## gas-phase dissociative ionization e⁻ + LaCl3(OMe2) → LaCl3⁺ + Me2O + 2 e⁻
PBE0-D3(BJ)//ωB97X-D3(BJ) results
remark: not checked against measurements
thermochemical threshold energy at 0 K: 11.10 eV

## gas-phase DEA reaction LaCl2 + e⁻ → LaCl⁻ + Cl
ωB97M-V//ωB97X-D3(BJ) results
remark: not checked against measurements
thermochemical threshold energy at 0 K: 4.29 eV

## gas-phase dissociative ionization e⁻ + MoCl5(SMe) → MoCl4(SMe)⁺ (rearranged) + Cl + 2 e⁻
ωB97M-V//ωB97X-D3(BJ) results
remark: not checked against measurements; spin-contaminated
thermochemical threshold energy at 0 K: 9.54 eV

## gas-phase DEA reaction HfCl3 + e⁻ → HfCl2⁻ + Cl
CCSD(T)//ωB97X-D3(BJ) results
remark: not checked against measurements
thermochemical threshold energy at 0 K: 3.75 eV

## gas-phase dissociative electron attachment e⁻ + ZrMeCl → ZrMe⁻ + Cl
r²SCAN-D4//ωB97X-D3(BJ) results
remark: not checked against measurements; a ground state's spin is unsure
thermochemical threshold energy at 0 K: 4.64 eV

## gas-phase dissociative ionization e⁻ + Y(MeCp) → Y + MeCp⁺ + 2 e⁻
ωB97M-V//ωB97X-D3(BJ) results
remark: not checked against measurements; a ground state's spin is unsure; an atom's spin-orbit lowering may be too small
thermochemical threshold energy at 0 K: 11.98 eV

## electron-induced dipolar dissociation of gaseous TeO2Cl into Cl⁻ and TeO2⁺
B2GP-PLYP-D3(BJ)//ωB97X-D3(BJ) results
remark: not checked against measurements
thermochemical threshold energy at 0 K: 8.24 eV

## Ru(CO)2 + Br⁻ channel of DEA to gaseous RuBr(CO)2
PBE0-D3(BJ)//ωB97X-D3(BJ) results
remark: not checked against measurements
thermochemical threshold energy at 0 K: 0.25 eV

## HfCl3(OH2) + Cl⁻ channel of DEA to gaseous HfCl4(OH2)
r²SCAN-D4//ωB97X-D3(BJ) results
remark: not checked against measurements
thermochemical threshold energy at 0 K: 1.58 eV

## the gas-phase dissociative electron attachment e⁻ + n-C4F9 → n-C3F7 + CF2⁻, parent molecule: nonafluorobutyl radical
PBE0-D3(BJ)//ωB97X-D3(BJ) results
remark: not checked against measurements
thermochemical threshold energy at 0 K: 2.02 eV

## the gas-phase dissociative electron attachment e⁻ + MoO(OH) → Mo(OH) + O⁻
r²SCAN-D4//ωB97X-D3(BJ) results
remark: not checked against measurements
thermochemical threshold energy at 0 K: 5.19 eV

## the gas-phase dissociative ionization e⁻ + LuF → Lu + F⁺ + 2 e⁻
CCSD(T)//ωB97X-D3(BJ) results
remark: not checked against measurements; includes a large, rough spin-orbit shift; an atom's spin-orbit lowering may be too small
thermochemical threshold energy at 0 K: 24.70 eV